DFT results

gas-phase ion-pair formation e⁻ + ZnEt2(OH2) → ZnEt(OH2)⁺ + C2H5⁻ + e⁻ / r2SCAN-D4//ωB97X-D3(BJ) (remark: not checked against measurements) / thermochemical threshold at 0 K 8.63 eV
electron-impact ion-pair formation from gas-phase SiCl₂(AsH₃) giving SiCl(AsH₃)⁺ and Cl⁻ / r2SCAN-D4//ωB97X-D3(BJ) (remark: not checked against measurements) / thermochemical threshold at 0 K 7.29 eV
the gas-phase ion-pair formation e⁻ + TiCp2Me2 → TiCpMe2⁺ + Cp⁻ + e⁻ / r2SCAN-D4//ωB97X-D3(BJ) (remark: not checked against measurements) / thermochemical threshold at 0 K 7.96 eV
gas-phase dissociative ionization e⁻ + Rh(EtCp)(CO)2 → Rh(EtCp)(CO)⁺ + CO + 2 e⁻ / B2GP-PLYP-D3(BJ)//ωB97X-D3(BJ) (remark: not checked against measurements) / thermochemical threshold at 0 K 9.18 eV
gas-phase dissociative ionization e⁻ + SbH2(iPr) → SbH2⁺ + iPr + 2 e⁻ / B2GP-PLYP-D3(BJ)//ωB97X-D3(BJ) (remark: not checked against measurements) / thermochemical threshold at 0 K 10.70 eV
fragmentation of gaseous BF₂(NH₂) into BF₂ and NH₂⁻ upon electron capture / B2GP-PLYP-D3(BJ)//ωB97X-D3(BJ) (remark: not checked against measurements) / thermochemical threshold at 0 K 5.12 eV
dissociative electron attachment to gas-phase AlH₂(NCO) yielding AlH(NCO)⁻ + H / CCSD(T)//ωB97X-D3(BJ) (remark: not checked against measurements) / thermochemical threshold at 0 K 1.91 eV
the gas-phase ion-pair formation e⁻ + B(SH) → B⁺ + SH⁻ + e⁻ / PBE0-D3(BJ)//ωB97X-D3(BJ) (remark: not checked against measurements) / thermochemical threshold at 0 K 10.57 eV
the gas-phase dissociative electron attachment e⁻ + RuCl2(CO)2 → RuCl(CO)2 + Cl⁻ / PBE0-D3(BJ)//ωB97X-D3(BJ) (remark: not checked against measurements) / thermochemical threshold at 0 K -0.69 eV
gas-phase dissociative ionization e⁻ + SiI(NMe2) → Si(NMe2)⁺ + I + 2 e⁻ / B2GP-PLYP-D3(BJ)//ωB97X-D3(BJ) (remark: not checked against measurements) / thermochemical threshold at 0 K 9.36 eV
gas-phase dissociative ionization e⁻ + SnMeCl → SnCl⁺ + CH3 + 2 e⁻ / ωB97M-V//ωB97X-D3(BJ) (remark: not checked against measurements) / thermochemical threshold at 0 K 9.53 eV
gas-phase DI channel e⁻ + C₂F₅CN → 2e⁻ + CF₂CF₂CN⁺ + F, parent molecule: pentafluoropropionitrile / B2GP-PLYP-D3(BJ)//ωB97X-D3(BJ) (remark: this method's mean absolute error is over its lab check's limit) / thermochemical threshold at 0 K 14.64 eV
dissociative electron attachment to gas-phase ZrCl₂I yielding ZrCl₂⁻ + I / CCSD(T)//ωB97X-D3(BJ) (remark: not checked against measurements; includes a large, rough spin-orbit shift) / thermochemical threshold at 0 K 2.19 eV
the gas-phase dissociative ionization e⁻ + TiCl2Br2 → TiCl2Br + Br⁺ + 2 e⁻ / ωB97M-V//ωB97X-D3(BJ) (remark: not checked against measurements; unsure, as CCSD(T) disagrees) / thermochemical threshold at 0 K 14.55 eV
gas-phase dissociative ionization e⁻ + ZnEt2(SMe2) → ZnEt(SMe2)⁺ + C2H5 + 2 e⁻ / B2GP-PLYP-D3(BJ)//ωB97X-D3(BJ) (remark: not checked against measurements) / thermochemical threshold at 0 K 7.73 eV
gas-phase dissociative electron attachment e⁻ + MeNO2 → CH2NO2 + H⁻, parent molecule: nitromethane / ωB97M-V//ωB97X-D3(BJ) (remark: not checked against measurements) / thermochemical threshold at 0 K 3.52 eV